Simulation summary

Calculations on a substitutional Cd atom (Cd_C) in cubic diamond (C) (μ_tot(q = +1) = 3 μB, μ_tot(q = 0) = 2 μB) with DD-r²SCAN yield a transition level above valence band (+1/0) of 1.80 eV and a transition level below conduction band (+1/0) of 3.79 eV.

Calculations on an S atom (bonded to H and C, and to Ti of the surface) of intact adsorbed MeSH on hydroxyl-covered anatase TiO2(001) with a terminal OH density of 4.7 × 10¹⁴ cm⁻² (adsorbate coverage of 0.78 per nm²) with HSE06 ΔSCF on r²SCAN+rVV10 geometries (remark: not checked against measurements; the real surface's full reconstruction is left out) yield a core-level S 2p3/2 binding-energy shift (relative to S bonded to H and C in gaseous MeSH) of -0.16 eV.

With HSE06 ΔSCF on r²SCAN+rVV10 geometries, we obtain for a surface Ga atom (bonded to 3 As, and to C of the adsorbate; 0.3 Å below the adsorbate-free surface's top heavy atom) beside intact adsorbed MgCp2 on bare GaAs(110) (coverage 0.74 per nm²) (remark: its lab check passed, but had no case like this; partly dissociated, with a bond stretched by over 18%; its calibration, in a metal, may not carry over) a core-level Ga 2p3/2 binding energy (from the vacuum level of the adsorbate-free surface, calibrated to one measured line) of 1121.77 eV.

With HSE06 on r²SCAN geometries, we obtain for a Ga atom (bonded to 5 O; 2.53 Å from the defect) at an O vacancy (charge 0; the missing O was bonded to 1 In and 2 Ga; nearest metals In at 1.4 Å, Ga at 1.5 Å, Ga at 2.5 Å, In at 3.4 Å and Ga at 3.6 Å) in amorphous ternary oxide containing indium and gallium in a mole ratio of 1 to 5 (remark: such values missed their lab check; a learned potential made the glass) a quadrupole coupling C_Q of ⁷¹Ga of -25.0 MHz.

With transition-state theory with Eckart tunneling on r²SCAN-D4//ωB97X-D3(BJ), we obtain for the gas-phase reaction MoF6 + PH3 → Mo(PH2)F5 + HF (remark: the same calculation in ωB97M-V missed its lab check on rates) a log10 of the rate constant in cm³ molecule⁻¹ s⁻¹ (100 °C, high-pressure limit) of -30.4, a log10 of the rate constant in cm³ molecule⁻¹ s⁻¹ (200 °C, high-pressure limit) of -26.7, a log10 of the rate constant in cm³ molecule⁻¹ s⁻¹ (300 °C, high-pressure limit) of -24.3 and a log10 of the rate constant in cm³ molecule⁻¹ s⁻¹ (400 °C, high-pressure limit) of -22.5.

Calculations on substitutional Y on the Hf site neighboring substitutional S on the O site (Y_Hf–S_O) in monoclinic HfO2 [P2_1/c] (charge 0, spin 1/2, on the O site with 3 Hf at a mean 2.08 Å, about C1 symmetry, nucleus: S with 2 O at 2.35 to 2.56 Å, 3 Hf at 2.44 to 2.76 Å and 1 Y at 2.90 Å, part of the defect and with the most spin) with hybrid DFT (HSE06) (remark: this charge is never the stable one) yield a quadrupole coupling eQVzz/h of ³³S of -31.5 MHz, a field-gradient asymmetry η of 0.13, a net spin on the atom (in its Voronoi cell) of 0.560 electrons, a net s spin on the atom (in its PAW sphere) of 0.014 electrons, a net p spin on the atom (in its PAW sphere) of 0.368 electrons and a net d spin on the atom (in its PAW sphere) of 0.005 electrons.

With rev-vdW-DF2, we obtain for the reaction Ni(CH3N(CH2)CH2CH2N(CH3)CH3)Cl2* → NiCl2* + CH3N(CH2)CH2CH2N(CH3)CH3* on Al-terminated NiAl(100) (remark: this method puts whole depositions too far uphill) a reaction energy (each species adsorbed separately) of 0.18 eV.

Calculations on a N vacancy defect neighboring substitutional Hf on the Si site (Vac_N–Hf_Si) in β-N4Si3 (charge +3, on the N site with 3 Si at 1.73 Å, atom: Hf with 6 N at 1.98 to 2.94 Å, part of the defect) with PBEsol ΔSCF on r²SCAN geometries (remark: such values missed their lab check, which had only other elements; the frozen core may make Hf's shifts 10 to 20% too large) yield a core-level Hf 4f binding-energy shift (relative to Hf on Si's site at charge 0) of 2.76 eV.